rMS-RPBEl predicts that the point defect C_B in hR24-tungsten triboride (1 in 24) (remark: doubtful: it includes the strain energy of another functional's geometry) has a substitution energy of 1.48 eV.
MACE-MPA-0 (machine-learned potential) gives Ge substituting for In in HfIn2 (space group P4/mmm) (1 in 16) a substitution energy of -0.19 eV.
PBEsol gives the point defect Sr_Ba in BaGe₆ (barium germanide) (space group P2₁/m, #11) (1 in 4) a substitution energy of 0.35 eV.
r²SCAN gives the point defect Sn_Ti in MnTiVSe₄ (manganese titanium vanadium selenide) (space group P1, #1) (1 in 4) a substitution energy of 3.08 eV.
r²SCAN predicts that Sr substituting for K (site 1 of 2) in K3LaBr6 (space group R-3) (1 in 12) has a substitution energy of 0.76 eV.
optB88-vdW gives Sb substituting for S in Hf3SSe3Te2 (space group P3m1) (1 in 4) a substitution energy of 3.04 eV.
r²SCAN gives the point defect Sb_Ge in tetragonal molybdenum digermanide (1 in 18) a substitution energy of 1.01 eV.
PBEsol gives the point defect Co_Pd in Pt-Pd-Ni compound PtPdNi₃ (space group C2/m, #12) (1 in 6) a substitution energy of 0.06 eV.
PET-OMat-S (machine-learned potential) predicts that the point defect Cu_Nb in Ba₃SrNb₂O₉ (barium strontium niobium oxide) (space group P-3m1, #164) (1 in 4) has a substitution energy of 10.15 eV.
PET-MAD-S 1.6 (machine-learned potential) predicts that the point defect Ag_Po in PoSe₃ (space group Im-3m, #229) (1 in 16) has a substitution energy of -1.65 eV.
PBEsol gives In substituting for Sr in Sr2Cu3O5 (space group Cmmm) (1 in 8) a substitution energy of 3.48 eV.
r²SCAN gives the point defect Li_Au in A15 AuV₃ (1 in 8) a substitution energy of 1.78 eV.